We ran r²SCAN on orthorhombic bismuth manganite and found that its E_f is -1.66 eV atom⁻¹.

We ran r²SCAN on C40 NbSi2 [P6222] and found that its E_f is -0.54 eV atom⁻¹. In experiments on it, the formation enthalpy is -134.2 kJ/mol.

When LaIrPO [P4/nmm] is calculated with the bands' velocities (r2SCAN, with PBEsol's spin-orbit correction), the plasma energy ħω_p (r2SCAN) is 3.23 eV.

We ran r2SCAN+DMFT at 600 K with a fixed double counting on Mn6Si2B [P-62m] and found that its T_vis of a 10 nm metal film from DMFT is 27 %, its paramagnetic gap from the DMFT optics calculation is 0.0 eV, its ∫σ_DMFT(ω)dω/∫σ_band(ω)dω for ħω below 0.5 eV is 63 %, its DMFT-calculated linear absorption coefficient for 5000 nm light is 24.6 per μm, its DMFT reflectance at 5000 nm is 82 % and its solar absorptance α_s of a planar surface (DMFT) is 42.2 %.

When Ni5SiB [P4/mmm] is calculated with r²SCAN, the density is 7.95 g/cc, the energy relative to the most stable decomposition products is 30 meV/atom, the E_coh is 5.22 eV atom⁻¹ and the density of states at the Fermi level is 0.69 per eV per atom.

When V5P3 (10-10) [P6_3/mcm] is calculated with r²SCAN, the work function Φ is 4.59 eV.

When Ti2Si2O7 [C2/m] is calculated with MPB, on r2SCAN with the gap of HSE06, the shortest wavelength with anomalous dispersion in a waveguide is 753 nm.

When PbSe3 [P2_1/m] is calculated with HSE06, the calculated direct band gap is 0.54 eV.

When Ti2Cu (0 0 1) [I4/mmm] is calculated with r²SCAN, the surface energy γ is 1.93 J/m^2.

When BaIrO4 [P-1] is calculated with r²SCAN, the E_f is -1.58 eV atom⁻¹.

We ran r2SCAN, from the Fermi surface on rock-salt TiC [Fm-3m] and found that its ⟨ω_p⟩ is 3.83 eV.

We ran Boltzmann equation in r2SCAN on Hg2ZnTe3 [Cc] and found that its off-diagonal share of the lattice thermal conductivity at room temperature from r2SCAN Boltzmann transport is 12.95 %, its ratio of maximum to minimum directional lattice thermal conductivity at room temperature from the Boltzmann transport equation with the r2SCAN functional is 1.33, its lowest principal lattice thermal conductivity at room temperature from the phonon Boltzmann equation with r2SCAN force constants is 0.61 W m-1 K-1, its mean relative phonon linewidth at room temperature (BTE, r2SCAN) is 6.08 %, its r2SCAN BTE lattice thermal conductivity at room temperature, averaged over x, y and z is 0.72 W m-1 K-1 and its r²SCAN κ_l,avg at room temperature and grain size d = 50 nm is 0.4 W m-1 K-1.